V₂Pt(001) (Fmmm), 5.9-Å-thick slab by LDA -> density of states within about 0.2 eV of the Fermi level 1.500 states/eV per atom
Y3NiCu2Al3 (P-62m), (10-10) surface, 12.0 Å film by r2SCAN -> density of states within about 0.2 eV of the Fermi level 0.817 states/eV per atom
MgZr2 (C2/m) by LDA -> density of states within about 0.2 eV of the Fermi level 0.741 states/eV per atom, mean Fermi velocity 3.657 10⁵ m/s
HfTi₂Sb(001) (Cmcm), 5.9-Å-thick slab by HSE06 -> density of states within about 0.2 eV of the Fermi level 0.771 states/eV per atom
Y₃Au₄Ga₂(001) (C2/m), 7.7-Å-thick slab by PBEsol -> density of states within about 0.2 eV of the Fermi level 0.748 states/eV per atom
Sr₂IrO₃(100) (Immm), 3.6-Å-thick slab by BEEF-vdW -> density of states within about 0.2 eV of the Fermi level 0.480 states/eV per atom
VS (vanadium(II) sulfide) (Pnma), (010) facet, 7.9-Å-thick slab by PBEsol -> density of states within about 0.2 eV of the Fermi level 1.040 states/eV per atom
CaScPt₂Al (I-4m2) by vdW-DF-cx -> density of states within about 0.2 eV of the Fermi level 0.551 states/eV per atom
Nb₄Ir₅Zn(101) (P4/mmm), 8.5-Å-thick slab by vdW-DF3-opt1 -> density of states within about 0.2 eV of the Fermi level 0.957 states/eV per atom
Sc₄Zn₃Al(11-20) (R-3m), 11.7-Å-thick slab by HSE12 -> density of states within about 0.2 eV of the Fermi level 0.597 states/eV per atom
Mo₃Co₃Al₂(10-10) (R32), 8.0-Å-thick slab by SOGGA -> density of states within about 0.2 eV of the Fermi level 1.100 states/eV per atom
CoPt₄Ni₄(100) (I4/mmm), 11.9-Å-thick slab by PBEsol -> density of states within about 0.2 eV of the Fermi level 1.536 states/eV per atom, spin polarisation near the Fermi level -62.60 %, largest spin moment on one atom 2.025 μB